Computed values

Calculations on thermal ALD of Pt on Pt(111) using Pt(acac)2 and CH3CH(CH3)OH (doses: 10 Pa for 2 s then 100 Pa for 10 s, with 5 s purges, acac: acetylacetonate) with a mean-field microkinetic model on optB88-vdW//rev-vdW-DF2 (worse than guessing on published processes) (remark: this model missed its lab check; the model has no sink for the precursor's carbon, so any that stays limits growth; no growth of Pt, with solid C favoured; that may be false, as this functional puts deposition too far uphill) yield a net Pt growth per cycle (100 °C) of 0.00 atoms/nm², a net Pt growth per cycle (200 °C) of 0.00 atoms/nm² and a net Pt growth per cycle (300 °C) of 0.015 atoms/nm².